DFT results

r2SCAN gives Sc2Fe2CP2 (C2/m, monoclinic) an electrons per atom (filled shells, Sc 3d) of 2.0, a band centre from the Fermi level (filled shells, Sc 3d) of -2.92 eV, an electrons per atom (filled shells, Fe 3d) of 7.0, a band centre from the Fermi level (filled shells, Fe 3d) of -2.72 eV, an electrons per atom (filled shells, C 2p) of 3.3 and a band centre from the Fermi level (filled shells, C 2p) of -4.45 eV.
r²SCAN+rVV10 predicts that C8H5ClN4 (P-1) has an electrons per atom (filled shells, Cl 3p) of 5.0 and a band centre from the valence band top (filled shells, Cl 3p) of -3.00 eV.
r2SCAN gives intermetallic CuZn3 (Cmcm, orthorhombic) an electrons per atom (filled shells, Cu 3d) of 9.8, a band centre from the Fermi level (filled shells, Cu 3d) of -3.36 eV, an electrons per atom (filled shells, Zn 3d) of 10 and a band centre from the Fermi level (filled shells, Zn 3d) of -7.94 eV.
r²SCAN+rVV10 predicts that Ba3Bi4 (Cmcm) has an electrons per atom (filled shells, Ba 5p) of 6.0, a band centre from the Fermi level (filled shells, Ba 5p) of -14.12 eV, an electrons per atom (filled shells, Bi 6s) of 1.9, a band centre from the Fermi level (filled shells, Bi 6s) of -10.62 eV, an electrons per atom (filled shells, Bi 6p) of 4.0 and a band centre from the Fermi level (filled shells, Bi 6p) of -2.14 eV.
r2SCAN predicts that Ra2ZnReO6 (radium zinc rhenium oxide) (Fm-3m, cubic) has an electrons per atom (filled shells, Zn 3d) of 9.9, a band centre from the Fermi level (filled shells, Zn 3d) of -7.14 eV, an electrons per atom (filled shells, Re 5d) of 4.1, a band centre from the Fermi level (filled shells, Re 5d) of -6.09 eV, an electrons per atom (filled shells, O 2p) of 5.1 and a band centre from the Fermi level (filled shells, O 2p) of -4.48 eV.
r²SCAN+rVV10 predicts that Ba2MnAlS5 (barium manganese aluminum sulfide) (Cmc2_1, orthorhombic) has an electrons per atom (filled shells, Ba 5p) of 6.0, a band centre from the valence band top (filled shells, Ba 5p) of -12.40 eV, an electrons per atom (filled shells, Mn 3d) of 5.3, a band centre from the valence band top (filled shells, Mn 3d) of -3.34 eV, an electrons per atom (filled shells, Al 3p) of 1.7 and an electrons per atom (filled shells, S 3p) of 5.1.
r2SCAN gives intermetallic NbRuRhGa (F-43m, cubic) an electrons per atom (filled shells, Ga 4s) of 1.1, a band centre from the Fermi level (filled shells, Ga 4s) of -8.03 eV, an electrons per atom (filled shells, Ga 4p) of 2.3 and a band centre from the Fermi level (filled shells, Ga 4p) of -4.32 eV.
r2SCAN gives Ca3PdSn3Ge2 (calcium palladium tin germanide) (P-62m, hexagonal) an electrons per atom (filled shells, Ge 4s) of 1.6, a band centre from the Fermi level (filled shells, Ge 4s) of -8.40 eV, an electrons per atom (filled shells, Ge 4p) of 3.4 and a band centre from the Fermi level (filled shells, Ge 4p) of -2.51 eV.
r2SCAN gives Mn2Au8Ga (C2/m) an electrons per atom (filled shells, Mn 3d) of 5.4, a band centre from the Fermi level (filled shells, Mn 3d) of -3.60 eV, an electrons per atom (filled shells, Au 5d) of 9.7, a band centre from the Fermi level (filled shells, Au 5d) of -4.76 eV, an electrons per atom (filled shells, Ga 4s) of 1.5 and a band centre from the Fermi level (filled shells, Ga 4s) of -6.30 eV.
r2SCAN gives intermetallic Mg11Ni4Sn9 (Cmmm, orthorhombic) an electrons per atom (filled shells, Ni 3d) of 9.1, a band centre from the Fermi level (filled shells, Ni 3d) of -1.83 eV, an electrons per atom (filled shells, Sn 5s) of 1.7, a band centre from the Fermi level (filled shells, Sn 5s) of -7.47 eV, an electrons per atom (filled shells, Sn 5p) of 3.4 and a band centre from the Fermi level (filled shells, Sn 5p) of -3.04 eV.
r2SCAN gives Y3Mg3IrCuAl (P-6, hexagonal) an electrons per atom (filled shells, Y 4d) of 2.3, a band centre from the Fermi level (filled shells, Y 4d) of -1.90 eV, an electrons per atom (filled shells, Ir 5d) of 8.2, a band centre from the Fermi level (filled shells, Ir 5d) of -2.54 eV, an electrons per atom (filled shells, Cu 3d) of 9.8 and a band centre from the Fermi level (filled shells, Cu 3d) of -3.11 eV.
r²SCAN+rVV10 predicts that Ba2ErInS5 (barium erbium indium sulfide) (Cmc2_1, orthorhombic) has an electrons per atom (filled shells, S 3p) of 5.0 and a band centre from the valence band top (filled shells, S 3p) of -1.52 eV.
r²SCAN+rVV10 gives BaSrCdAs2 (Cmc21) an electrons per atom (filled shells, As 4p) of 4.8 and a band centre from the valence band top (filled shells, As 4p) of -1.53 eV.
r2SCAN predicts that intermetallic FeNi12Ga3 (P4/mmm, tetragonal) has an electrons per atom (filled shells, Fe 3d) of 6.6, a band centre from the Fermi level (filled shells, Fe 3d) of -3.65 eV, an electrons per atom (filled shells, Ni 3d) of 8.8, a band centre from the Fermi level (filled shells, Ni 3d) of -2.10 eV, an electrons per atom (filled shells, Ga 4s) of 1.3 and a band centre from the Fermi level (filled shells, Ga 4s) of -7.49 eV.
r2SCAN predicts that intermetallic La2Au3Ga (Pmm2, orthorhombic) has an electrons per atom (filled shells, Ga 4s) of 1.3, a band centre from the Fermi level (filled shells, Ga 4s) of -6.40 eV, an electrons per atom (filled shells, Ga 4p) of 2.3 and a band centre from the Fermi level (filled shells, Ga 4p) of -2.28 eV.
r2SCAN gives SrAu4Sb (F-43m) an electrons per atom (filled shells, Au 5d) of 9.8, a band centre from the Fermi level (filled shells, Au 5d) of -4.37 eV, an electrons per atom (filled shells, Sb 5s) of 1.9, a band centre from the Fermi level (filled shells, Sb 5s) of -8.99 eV, an electrons per atom (filled shells, Sb 5p) of 3.9 and a band centre from the Fermi level (filled shells, Sb 5p) of -2.56 eV.
r²SCAN+rVV10 predicts that C12H16Cl2N2Si (P-1, triclinic) has an electrons per atom (filled shells, N 2p) of 3.4, a band centre from the valence band top (filled shells, N 2p) of -4.80 eV, an electrons per atom (filled shells, H 1s) of 0.7, a band centre from the valence band top (filled shells, H 1s) of -4.51 eV, an electrons per atom (filled shells, Si 3p) of 1.8 and a band centre from the valence band top (filled shells, Si 3p) of -3.28 eV.
r²SCAN+U gives monoclinic FeAsO4 an electrons per atom (filled shells, Fe 3d) of 5.6, a band centre from the valence band top (filled shells, Fe 3d) of -5.37 eV, an electrons per atom (filled shells, As 4s) of 0.5, a band centre from the valence band top (filled shells, As 4s) of -8.83 eV, an electrons per atom (filled shells, As 4p) of 1.1 and a band centre from the valence band top (filled shells, As 4p) of -4.81 eV.
r2SCAN predicts that CaPtZn2Ge (calcium platinum zinc germanide) (Imm2, orthorhombic) has an electrons per atom (filled shells, Ge 4p) of 3.8 and a band centre from the Fermi level (filled shells, Ge 4p) of -3.18 eV.
r2SCAN predicts that YPtAuGa2 (P4/nmm) has an electrons per atom (filled shells, Ga 4s) of 1.2, a band centre from the Fermi level (filled shells, Ga 4s) of -7.00 eV, an electrons per atom (filled shells, Ga 4p) of 2.4 and a band centre from the Fermi level (filled shells, Ga 4p) of -3.41 eV.
r2SCAN gives SrAgScF6 (strontium silver scandium fluoride) (P-31c, trigonal) an electrons per atom (filled shells, Ag 4d) of 10, a band centre from the valence band top (filled shells, Ag 4d) of -0.59 eV, an electrons per atom (filled shells, Sc 3d) of 1.0, a band centre from the valence band top (filled shells, Sc 3d) of -4.32 eV, an electrons per atom (filled shells, F 2p) of 5.7 and a band centre from the valence band top (filled shells, F 2p) of -3.63 eV.
r2SCAN gives intermetallic ScRhPtAu (Pmmm, orthorhombic) an electrons per atom (filled shells, Au 5d) of 9.6 and a band centre from the Fermi level (filled shells, Au 5d) of -4.90 eV.
r²SCAN+rVV10 predicts that GeAsP (P1) has an electrons per atom (filled shells, Ge 4s) of 1.5, a band centre from the valence band top (filled shells, Ge 4s) of -8.26 eV, an electrons per atom (filled shells, Ge 4p) of 2.5, a band centre from the valence band top (filled shells, Ge 4p) of -3.82 eV, an electrons per atom (filled shells, As 4s) of 1.7 and a band centre from the valence band top (filled shells, As 4s) of -10.76 eV.
r2SCAN predicts that Na2Ga2O2SeS (Pm, monoclinic) has an electrons per atom (filled shells, Se 4p) of 4.7, a band centre from the valence band top (filled shells, Se 4p) of -1.29 eV, an electrons per atom (filled shells, S 3p) of 4.8 and a band centre from the valence band top (filled shells, S 3p) of -1.51 eV.